Simulation summary

| Crystal | Symmetry | System | Method | Remark | Effective mass of electrons [m₀] |
|---|---|---|---|---|---|
| K2NiF4-type Ca2GeO4 | I4/mmm, No. 139 | (001) plane strained biaxially by -1.5% | DFT (r2SCAN) | - | 0.44 |
| cubic RbKHgTe | F-43m, No. 216 | - | DFT (LDA) | - | 0.34 |
| orthorhombic AtIBr2 | Cmc2_1, No. 36 | - | r2SCAN+D4 | doubtful | 0.37 |
| cubic K3SeF | Pm-3m, No. 221 | with the lattice vectors of K3TeF | DFT (r2SCAN) | - | 0.32 |
| tetragonal Ba2PbSn2O7 | I4/mmm, No. 139 | 10 GPa | DFT (r2SCAN) | - | 0.58 |
| trigonal Cd2Hg4S3Se3 | P3m1, No. 156 | - | hybrid DFT (HSE06) | - | 0.05 |
| cubic LiNbRhGa | F-43m, No. 216 | - | DFT (PBEsol) | - | 0.27 |
| tetragonal Cs2InF5 | P4/mmm, No. 123 | - | GAM | - | 0.61 |
| C34H16 | P21/c | -2.25% biaxial strain in the (001) plane | rVV10 | - | 1.15 |
| orthorhombic In4AlP4Sb | Imm2, No. 44 | - | MGGAC | - | 0.15 |
| orthorhombic AlAsO4 | C222_1, No. 20 | -3% biaxial strain in (001), no Poisson relaxation | GLLB-SC | - | 0.62 |
| triclinic Al5P2AsSb2 | P1, No. 1 | - | DFT (PBEsol) | doubtful: it relaxed to a cell whose proportions differ from the given one's by over 8% | 0.32 |
| WPbO4 | P213 | - | AM05 | - | 3.00 |
| trigonal Cd3Zn3Se5Te | P3m1, No. 156 | - | hybrid DFT (HSE06) | - | 0.12 |
| orthorhombic NaS | Cmce, No. 64 | [100], [010] shear strain component = +2.25% | GLLB-SC | - | 0.83 |
| triclinic CsSe3 | P-1, No. 2 | under uniaxial strain of +0.8% in the [001] direction | DFT (LDA) | - | 0.96 |
| Ba2MgSeO6 | Fm-3m | - | DFT (r2SCAN) | - | 0.33 |
| orthorhombic CTe2 | Pnma, No. 62 | - | rev-vdW-DF2 | - | 0.95 |
| tetragonal RbMgAs | P4/nmm, No. 129 | - | DFT (LDA) | - | 0.13 |
| triclinic C9H5F3MoO3 | P1, No. 1 | 8 GPa | r2SCAN+D3(BJ) | doubtful | 5.69 |
| rhombohedral Be2BO3H | R-3c, No. 167 | (0001) plane strained biaxially by +1.5% | r2SCAN+rVV10 | - | 1.34 |
| tetragonal CdCoSe2 | P-4m2, No. 115 | - | r2SCAN+rVV10 | not the ground state | 0.97 |
| rhombohedral CdZn4S2Se3 | R3m, No. 160 | (0001) plane strained biaxially by -1.2% | optPBE-vdW | - | 0.11 |
| cubic KYbBr3 | Pm-3m, No. 221 | - | hybrid DFT (HSE06) | - | 0.37 |
| monoclinic C2H9N4O4P | Cc, No. 9 | 2 GPa | r2SCAN+D4 | doubtful | 3.75 |
| tetragonal Rb2I3BrF2 | I4mm, No. 107 | - | N12 | - | 0.42 |
| monoclinic Cu4Al2InBS8 | C2, No. 5 | - | DFT (r2SCAN) | - | 0.25 |
| orthorhombic Ga2STe2 | Imm2, No. 44 | (100) plane strained biaxially by -1.5% | DFT (PBEsol) | - | 0.27 |
| trigonal ordered Al0.5In0.5N | P3m1, No. 156 | - | LAK | - | 0.19 |
| rhombohedral HfTeHI | R3m, No. 160 | - | r2SCAN+D3(BJ) | - | 0.65 |
| orthorhombic Ca4PbBi2O2 | Pmm2, No. 25 | - | DFT (r2SCAN) | - | 0.26 |
| C5H13Cl3N2Zn | P21 | - | optB88-vdW | - | 1.11 |